We ran PBEsol (partly with r2SCAN force constants) + T-matrix and Boltzmann transport on Nb substituting for Si in 3C-SiC (charge +1, no free-carrier scattering, 1e20 defects/cm³, 300 K, relaxation-time approximation) (remark: the same calculation in r2SCAN missed its lab check on dopants that give free carriers; the defect's scattering is probably a little low; may not be converged in the phonon mesh; from a small supercell, whose images affect the defect strongly) and found that its 50% accumulation frequency of the lattice thermal conductivity is 2.5 THz and its mean free path below which phonons carry 50% of the heat is 1000 nm.
When vanadium substituting for Ga in ZB GaAs (neutral, 2 unpaired electrons, 1e20 defects/cm³, 300 K, relaxation-time approximation) is calculated with r2SCAN + T-matrix and Boltzmann transport (remark: this method missed its lab check; leaves out scattering by the defect's spin or reorientation), the 50% accumulation frequency of the lattice thermal conductivity is 1.7 THz and the mean free path below which phonons carry 50% of the heat is 160 nm.
We ran HSE06 (partly with r2SCAN force constants) + T-matrix and Boltzmann transport on Zr on Mg's site in MgO (Fm-3m) (charge +2, no free-carrier scattering, 1e20 defects/cm³, 300 K, relaxation-time approximation) (remark: the same calculation in r2SCAN missed its lab check on dopants that give free carriers; the defect's scattering is probably a little low) and found that its 50% accumulation frequency of the lattice thermal conductivity is 5.7 THz and its mean free path below which phonons carry 50% of the heat is 29 nm.
When W substituting for Al in 2H-AlN (charge +1, 2 unpaired electrons, no free-carrier scattering, 1e20 defects/cm³, 300 K, relaxation-time approximation) is calculated with PBEsol (partly with r2SCAN force constants) + T-matrix and Boltzmann transport (remark: the same calculation in r2SCAN missed its lab check on dopants that give free carriers; the defect's scattering is probably a little low; leaves out scattering by the defect's spin or reorientation), the 50% accumulation frequency of the lattice thermal conductivity is 6.9 THz and the mean free path below which phonons carry 50% of the heat is 41 nm.